First-principles data

Within PET-MAD-S 1.6 (machine-learned potential), Ag3PtCu2Al2 in Fmmm (remark: doubtful: the cell and its end members may not have kept one structure) is found to have a ΔE_mix vs. P4/mmm Pt₂CuAl and P4/mmm Ag₂CuAl of 5.658 meV atom⁻¹.

AlPS₄ in I4̄, tetragonal was studied in PBEsol on HSE06 bands + SOC, where its spherically averaged electron mobility μ_n (300 K) equals 37.73 cm²/(V s), its in-plane (basal) electron mobility at 300 K equals 30.63 cm²/(V s), its electron mobility parallel to c at 300 K equals 51.95 cm²/(V s), its mean electron mobility in the plane of strain at 300 K equals 30.63 cm²/(V s), its out-of-plane electron mobility at 300 K under in-plane strain equals 51.95 cm²/(V s) and its μ_h (300 K, directional average) equals 16.14 cm²/(V s).

Within BEEF-vdW, NbV₃Pd₈ in C2/m, monoclinic is found to have a volume of 15.1 Å³ per atom.

Mg2CdZnSe2S2 in C2 was studied in r2SCAN+D3(BJ)-ATM, where its E_f equals -1.22 eV per atom.

InAlTe₂ in Cc, monoclinic was studied in PBEsol, where its lowest optical phonon frequency at Γ (imaginary shown as negative) equals 15.29 cm⁻¹.

Within PET-MAD-S 1.6+D3(BJ) (machine-learned potential), Fr₂AgAsCl₆ in Fm3̄m, cubic ((001) in-plane biaxial strain of +2.4%) is found to have a volume of 28.7 Å³ per atom.

GeSi₃ in Pmma, orthorhombic (uniaxial [100] strain of +2%, laterally clamped) was studied in LDA, where its strain energy E_s equals 4.415 meV atom⁻¹ and its uniaxial stress σ (positive in tension) equals 3.446 GPa.

Fe₃GeAl₂ in P4/mmm, tetragonal was studied in LDA, where its magnetization M equals 0.13 μ_B/atom.

Within PBEsol, Be4CdTe5 in I-4m2 (remark: without LO-TO splitting) is found to have a highest-frequency Γ mode without LO–TO splitting of 516 cm⁻¹.

Within HSE06, BaSrAsSbO6 in Cm is found to have a calculated VBM–CBM gap of 1.94 eV.

Within AM05, Zr2CoRh in P4/mmm is found to have a magnetization M of 0.00 μ_B/atom.

Ga₃In₂Bi₅ in I4̄m2, tetragonal ((100) in-plane biaxial strain of +0.8%) was studied in LDA, where its electronic density of states near the Fermi level (within about 0.2 eV) equals 0.103 states/eV per atom, its strain energy E_s equals 1.013 meV atom⁻¹ and its direction-averaged in-plane stress σ_ip (positive for tension) equals 0.588 GPa.

Within r2SCAN, Hg3BeSeTe3 in Pmm2 is found to have a volume of 30.4 Å³ per atom.

YInCu₂O₄ in R3̄m, rhombohedral (superlattice with 1/1 periodicity) was studied in PBEsol, where its elastic constant C44 equals 14.51 GPa, its ν_VRH equals 0.380, its polycrystalline longitudinal sound velocity equals 5.567 km s⁻¹, its polycrystalline shear wave velocity equals 2.450 km s⁻¹ and its Θ_D (elastic) equals 338.9 K.

KNa₂POS₃ in Cm, monoclinic ((001) in-plane biaxial strain of +1.5%) was studied in r2SCAN, where its volume equals 22.2 Å³ per atom.

Pd₅SnP in P4/mmm, tetragonal was studied in r2SCAN, where its e-ph resistivity at 300 K (I ∥ ab) equals 20.95 μΩ·cm, its phonon-limited resistivity along the c axis at 300 K equals 17.52 μΩ·cm, its e-ph coupling constant equals 0.355 and its mean free path of electrons at 300 K equals 8.814 nm.

Within SevenNet-0 (machine-learned potential), In₃GaN₂SbAs in Cm, monoclinic (remark: doubtful: it relaxed to a cell whose proportions differ from the given one's by over 8%) is found to have a Θ_D (elastic) of 159.7 K.

Within BLYP, Ba₂La₄SO₇ in R3m, rhombohedral ((0001) in-plane biaxial strain of +4.5%) is found to have a strain energy E_s of 35.17 meV atom⁻¹ and a direction-averaged in-plane stress σ_ip (positive for tension) of 5.362 GPa.

Sr₆AlFeO₂ in Fm3̄m, cubic was studied in SevenNet-l3i5 (machine-learned potential), where its Voigt–Reuss–Hill shear modulus equals 19.03 GPa, its E_VRH equals 47.81 GPa, its highest zone-center phonon frequency of the computed cell equals 270.0 cm⁻¹, its ν_VRH equals 0.256, its polycrystalline longitudinal sound velocity equals 3.934 km s⁻¹ and its polycrystalline shear wave velocity equals 2.253 km s⁻¹.

Ti₂InN in P6₃/mmc, hexagonal was studied in RPA@r2SCAN, where its E_f equals -1.09 eV per atom.

Within r2SCAN, Ca2ZnO3 in P-3m1 is found to have a static dielectric constant of 22.2.

MgO2 in Pa-3 was studied in r2SCAN, where its lowest optical phonon frequency at Γ (imaginary shown as negative) equals 227.3 cm⁻¹, its ⟨ε_∞⟩ equals 2.849, its polarization-averaged long-wavelength refractive index equals 1.688 and its double refraction (n_e − n_o) equals 0.000.

La₃Au in P4/mmm, tetragonal was studied in PBEsol (remark: without LO-TO splitting), where its highest-frequency Γ mode without LO–TO splitting equals 102 cm⁻¹.

InGa₃AsSb₃ in Cm, monoclinic (at 6 gigapascals) was studied in PET-MAD-S 1.6 (machine-learned potential), where its volume equals 21.5 Å³ per atom.